Ba2LaNbO6 (C2/m), Ni substituting for Nb, 1 in 4; r2SCAN; substitution energy 9.7 eV
Nb₈C₃N₅ (Amm2, no. 38), B substituting for C (site 2 of 3), sublattice concentration 1/6; PBEsol; substitution energy 1.3 eV
Ga₅AlP₆ (Pmm2, no. 25), Se substituting for P (site 1 of 4), sublattice concentration 1/12; r2SCAN; substitution energy 0.9 eV
YB₆ (Pm-3m, no. 221), Ta substituting for Y, sublattice concentration 1/4; MACE-MPA-0 (machine-learned potential); substitution energy 4.1 eV
Cu₃Zn (I4/mmm, no. 139), Ag substituting for Cu (site 2 of 2), sublattice concentration 1/24; r2SCAN+rVV10; substitution energy 0.5 eV
Sr₃ScRhO₆ (R-3c, no. 167), La substituting for Sr, sublattice concentration 1/12; r2SCAN; substitution energy 0.0 eV
La2RhPt3Si4 (C222), Sc substituting for La, 1 in 6; r2SCAN; substitution energy 0.9 eV
Co3CuS8 (R-3), Se substituting for S (next to 3 Co and 1 S), 1 in 16; AM05 (remark: doubtful: it includes the strain energy of another functional's geometry); substitution energy 0.1 eV
MgMnPt₂ (P4/mmm, no. 123), Zn substituting for Mn, sublattice concentration 1/8; r2SCAN (remark: not the ground state; doubtful: it includes the strain energy of another functional's geometry); substitution energy 0.1 eV
1T-ZrTe2 (P-3m1), V substituting for Zr, 1 in 9; r2SCAN+D3(BJ); substitution energy 2.1 eV
BaFeAl3 (Pm-3m), Mn substituting for Fe, 1 in 7; PET-OMat-S (machine-learned potential); substitution energy 0.1 eV
Sc₅InAl₂ (I4/mcm, no. 140), Ti substituting for Sc (6-fold site), sublattice concentration 1/20; PBEsol; substitution energy 0.5 eV
SrSi2-type BaSi₂, Te substituting for Si, sublattice concentration 1/16; HSE06; substitution energy 0.1 eV
Sr4CaB3N6 (Im-3m), C substituting for N, 1 in 12; r2SCAN; substitution energy 1.2 eV
NiB (Cmcm, no. 63), Ge substituting for Ni, sublattice concentration 1/12; MACE-MPA-0 (machine-learned potential); substitution energy 3.4 eV
D0c Pt₃Al, Sb substituting for Al, sublattice concentration 1/8; r2SCAN (remark: doubtful); substitution energy 2.1 eV
Ba₂Al₃ (P-1, no. 2), Zn substituting for Al (site 1 of 2), sublattice concentration 1/18; r2SCAN+SOC (remark: doubtful: it includes the strain energy of another functional's geometry); substitution energy 0.1 eV
YAl6 (P4/nbm), Sr substituting for Y, 1 in 4; r2SCAN; substitution energy 1.1 eV
Li2MgMnF6 (R3), Cd substituting for Li (site 1 of 2), 1 in 8; HSE06 (remark: doubtful: it includes the strain energy of another functional's geometry); substitution energy 5.1 eV
In4TeS3 (Pm), Bi substituting for Te, 1 in 4; LDA (remark: doubtful: it includes the strain energy of another functional's geometry); substitution energy 1.4 eV
Li₈N₂Te (I4₁md, no. 109), P substituting for N, sublattice concentration 1/8; r2SCAN; substitution energy -0.4 eV
Cs₃RbK₂Bi₂ (P3m1, no. 156), Ba substituting for Rb, sublattice concentration 1/4; HSE06 (remark: doubtful: it includes the strain energy of another functional's geometry); substitution energy -0.2 eV
Zr₅Sn₃Si (P6₃/mcm, no. 193), Ga substituting for Si, sublattice concentration 1/4; HSE06; substitution energy 0.5 eV
Nb₃WV₂C₆ (Pm, no. 6), Zr substituting for Nb (site 3 of 3), sublattice concentration 1/6; PET-MAD-S 1.6 (machine-learned potential); substitution energy -0.7 eV
SrAuSi (P-6m2), Li substituting for Au, 1 in 8; rev-vdW-DF2 (remark: doubtful: it includes the strain energy of another functional's geometry); substitution energy 1.3 eV
Ca₃SnF₂ (Cmcm, no. 63), Na substituting for Ca (4-fold site), sublattice concentration 1/12; LDA; substitution energy 1.6 eV
Mo₃S₃I (R-3, no. 148), Te substituting for I, sublattice concentration 1/4; LDA (remark: doubtful: it includes the strain energy of another functional's geometry); substitution energy 0.8 eV
LuCuSi (P6₃/mmc, no. 194), Ca substituting for Lu, sublattice concentration 1/8; r2SCAN; substitution energy 0.7 eV
GeSe₂ (I-42d, no. 122), Sc substituting for Ge, sublattice concentration 1/10; r2SCAN; substitution energy -1.9 eV
Hf₃S₄Te₂ (C2/m, no. 12), Nb substituting for Hf (5-fold site), sublattice concentration 1/9; r2SCAN-L (remark: doubtful: it includes the strain energy of another functional's geometry); substitution energy 2.3 eV
GaAlAsSb (P3m1, no. 156), Se substituting for Sb (next to 4 Ga), sublattice concentration 1/9; AM05 (remark: doubtful: it includes the strain energy of another functional's geometry); substitution energy -0.1 eV
CaF2-type CoSi₂, Ge substituting for Co, sublattice concentration 1/8; LDA (remark: doubtful: it includes the strain energy of another functional's geometry); substitution energy 2.9 eV